## In9Sn2Bi (P4/mmm, tetragonal), neutral Sn_In (site 1 of 4), 24 atoms per supercell
DFT-LDA results
density of states within about 0.4 eV of the Fermi energy: 0.504 states/eV per atom

## La5Ag2Sn (I4/mcm, tetragonal)
r²SCAN results
density of states within about 0.4 eV of the Fermi energy: 1.194 states/eV per atom

## SrRh2B2 (Fddd, orthorhombic), O_B, 1 of 12 replaced
WC results
density of states within about 0.4 eV of the Fermi energy: 0.291 states/eV per atom

## BaW2O6 (C2/m)
GGA-PBEsol results
density of states within about 0.4 eV of the Fermi energy: 0.012 states/eV per atom

## Mg3AgIn12 (P4/mmm, tetragonal), Ga_In (site 2 of 5), with 8.33% gallium
r²SCAN results
density of states within about 0.4 eV of the Fermi energy: 0.357 states/eV per atom

## La2YSb2 (P4/mbm, tetragonal), neutral V_Sb, 30 atoms per supercell
GGA-PBEsol results
density of states within about 0.4 eV of the Fermi energy: 1.028 states/eV per atom

## Mg3Ni4P4 (C2/m, monoclinic)
BEEF-vdW results
density of states within about 0.4 eV of the Fermi energy: 0.448 states/eV per atom

## CaAu6Si2 (P4/mmm, tetragonal), neutral Si_Au (8-fold site), 36 atoms per supercell
GGA-PBEsol results
density of states within about 0.4 eV of the Fermi energy: 0.304 states/eV per atom

## ordered Zr0.25Ti0.75Pd3 (P4/mmm, tetragonal), neutral V_Pd (site 4 of 5), 32 atoms per supercell
r²SCAN results
remark: doubtful: the average over energy may be far from the value at the Fermi level itself, and can even change the other way
density of states within about 0.4 eV of the Fermi energy: 0.768 states/eV per atom

## Ca4AuGa3 (Pmm2, orthorhombic), neutral Au_Ga (site 2 of 3), 32 atoms per supercell
GAM results
density of states within about 0.4 eV of the Fermi energy: 0.681 states/eV per atom

## LaYSc6 (P-6m2), neutral La-on-Sc antisite (site 2 of 2), 24-atom cell
MS0 results
density of states within about 0.4 eV of the Fermi energy: 1.509 states/eV per atom

## ScIBr (P21/m, monoclinic)
vdW-DF-C09 results
density of states within about 0.4 eV of the Fermi energy: 0.694 states/eV per atom

## Re3SnS4Te4 (R3m), Bi substituting for Te (next to 2 Re and 1 Sn), 1 in 16
r2SCAN+D3(BJ)-ATM results
density of states within about 0.4 eV of the Fermi energy: 0.401 states/eV per atom

## FePt9Ga2 (P4/mmm, tetragonal), Zn_Ga, 1 of 8 replaced
r²SCAN results
remark: not the ground state
density of states within about 0.4 eV of the Fermi energy: 0.608 states/eV per atom
degree of spin polarisation around E_F: 5.94 %
cell spin magnetic moment: 20.2 μ_B
maximum atom-resolved spin moment: 3.642 μ_B

## Ti5TaAl6 (Cmmm, orthorhombic)
r2SCAN+D3(BJ)-ATM results
density of states within about 0.4 eV of the Fermi energy: 0.702 states/eV per atom

## ordered Hf0.25Zr0.75S0.25Te1.75 (P3m1, trigonal)
optPBE-vdW results
density of states within about 0.4 eV of the Fermi energy: 0.309 states/eV per atom

## Sn2GeSi9 (P3m1)
OFR2 results
density of states within about 0.4 eV of the Fermi energy: 0.097 states/eV per atom

## AgGa7 (Fm-3m, cubic)
DFT-LDA results
remark: doubtful
density of states within about 0.4 eV of the Fermi energy: 0.417 states/eV per atom

## Ti2V4Pd3 (Fmm2)
optB88-vdW results
density of states within about 0.4 eV of the Fermi energy: 1.410 states/eV per atom

## LaMn2BSi2 (P4/mmm, tetragonal)
MVS results
remark: doubtful: the result may owe much to the strain of another method's geometry
density of states within about 0.4 eV of the Fermi energy: 0.427 states/eV per atom
degree of spin polarisation around E_F: -21.70 %
maximum atom-resolved spin moment: 2.716 μ_B

## W2Mo5C7 (P-6m2, hexagonal), Ta_Mo (site 1 of 3), with 6.67% tantalum
HSE results
density of states within about 0.4 eV of the Fermi energy: 0.170 states/eV per atom

## Cr2Ti2WC5 (R-3m, rhombohedral), Bi_W, 1 of 4 replaced
GGA-PBEsol results
density of states within about 0.4 eV of the Fermi energy: 0.518 states/eV per atom
degree of spin polarisation around E_F: 21.68 %
cell spin magnetic moment: 8.151 μ_B
maximum atom-resolved spin moment: 1.159 μ_B

## ordered Ta0.5Nb0.5VO3 (R3, rhombohedral)
GGA-PBEsol results
density of states within about 0.4 eV of the Fermi energy: 0.431 states/eV per atom
degree of spin polarisation around E_F: -3.86 %
maximum atom-resolved spin moment: 1.470 μ_B

## CuMn2Sn2 (Pmma, orthorhombic), Al_Sn (6-fold site), with 25% aluminum
optB86b-vdW results
density of states within about 0.4 eV of the Fermi energy: 0.739 states/eV per atom
degree of spin polarisation around E_F: -23.05 %
cell spin magnetic moment: 10.01 μ_B
maximum atom-resolved spin moment: 2.800 μ_B